Computed values

HSE06 predicts that RbNpVBr6 [P-31c] has a calculated band gap of 3.74 eV.
r2SCAN gives LuU<sub>2</sub>N<sub>2</sub>Se<sub>3</sub> [I4/mmm, tetragonal] a calculated band gap of 0.00 eV.
HSE06 gives ZnC4N2S4O8F12 [P21/c] a calculated band gap of 7.63 eV.
r2SCAN+rVV10 gives the sodium thallium chloride NaTl<sub>5</sub>Cl<sub>6</sub> [C2/m, monoclinic] a calculated band gap of 2.81 eV.
r2SCAN+rVV10 predicts that Rb<sub>6</sub>AuI<sub>2</sub>Cl<sub>3</sub> [C2/m, monoclinic] has a calculated band gap of 3.68 eV.
r2SCAN predicts that Pd<sub>6</sub>GeBi<sub>2</sub> [Immm, orthorhombic] has a calculated band gap of 0.00 eV.
r2SCAN+U gives ZnCo(HPO<sub>3</sub>)<sub>2</sub>·5H<sub>2</sub>O [P-1, triclinic] a calculated band gap of 3.95 eV.
HSE06 predicts that the lanthanum molybdenum nitride La<sub>2</sub>MoN<sub>4</sub> [P2<sub>1</sub>/c, monoclinic] has a calculated band gap of 2.79 eV.
r2SCAN gives La8CoRuIr2 [P2/m] a calculated band gap of 0.00 eV.
HSE06 predicts that the potassium technetium oxide K<sub>3</sub>TcO<sub>5</sub> [P3<sub>1</sub>21, trigonal] has a calculated band gap of 3.38 eV.
r2SCAN+rVV10 gives the manganese molybdenum selenide MnMoSe<sub>4</sub> [P-6m2, hexagonal] a calculated band gap of 0.41 eV.
r2SCAN predicts that the Cu-Au-Al compound Cu<sub>3</sub>Au<sub>2</sub>Al<sub>2</sub> [C2/m, monoclinic] has a calculated band gap of 0.00 eV.
HSE06 predicts that CeU3O8 [Cmmm] has a calculated band gap of 1.13 eV.
r2SCAN gives K3B3O4(OH)4·2H2O [Cmc21] a calculated band gap of 5.30 eV.
HSE06 predicts that MgIn2Se4 [P-1] has a calculated band gap of 1.83 eV.
HSE06 gives the iridium tungsten oxide IrWO<sub>6</sub> [P2<sub>1</sub>/c, monoclinic] a calculated band gap of 0.00 eV.
HSE06 predicts that RbTi2Br8 [P-1] has a calculated band gap of 0.45 eV.
HSE06 gives the potassium silver neptunium oxide K<sub>3</sub>AgNp<sub>2</sub>O<sub>9</sub> [P-3m1, trigonal] a calculated band gap of 1.96 eV.
HSE06 gives the cesium potassium nickel fluoride Cs<sub>2</sub>KNiF<sub>6</sub> [I4/mmm, tetragonal] a calculated band gap of 2.95 eV.
r2SCAN gives the lithium tantalum hydride LiTaH<sub>4</sub> [P4/mmm, tetragonal] a calculated band gap of 0.00 eV.
HSE06 predicts that Cu<sub>2</sub>MnSbS<sub>4</sub> [I-42m, tetragonal] has a calculated band gap of 0.00 eV.
r2SCAN gives the Ti-Ni-Pd compound Ti<sub>2</sub>NiPd [Pm, monoclinic] a calculated band gap of 0.00 eV.
HSE06 gives ZnBiP14 [Pnma] a calculated band gap of 0.00 eV.
r2SCAN+rVV10 predicts that the scandium indium tin chloride ScInSn<sub>2</sub>Cl<sub>8</sub> [P-1, triclinic] has a calculated band gap of 2.68 eV.
HSE06 gives C<sub>21</sub>H<sub>21</sub>OP [R3, rhombohedral] a calculated band gap of 5.02 eV.
HSE06 gives alpha-NaOH [Cmcm, orthorhombic] a calculated band gap of 4.92 eV.
HSE06 gives the calcium vanadium oxide CaV<sub>4</sub>O<sub>8</sub> [C2/m, monoclinic] a calculated band gap of 0.62 eV.
HSE06 predicts that Rb5PSe4F2 [Amm2] has a calculated band gap of 2.71 eV.
HSE06 predicts that NaErP<sub>2</sub>S<sub>6</sub> [P-1, triclinic] (remark: 4f levels left out) has a calculated band gap of 3.57 eV.
HSE06 predicts that Cu<sub>3</sub>Ni(OH)<sub>6</sub>Br<sub>2</sub> [R-3m, rhombohedral] has a calculated band gap of 3.34 eV.
HSE06 predicts that the yttrium silver telluride YAgTe<sub>2</sub> [P2<sub>1</sub>/c, monoclinic] has a calculated band gap of 1.06 eV.
r2SCAN gives the Sr-Al compound Sr<sub>3</sub>Al<sub>4</sub> [Cmcm, orthorhombic] a calculated band gap of 0.00 eV.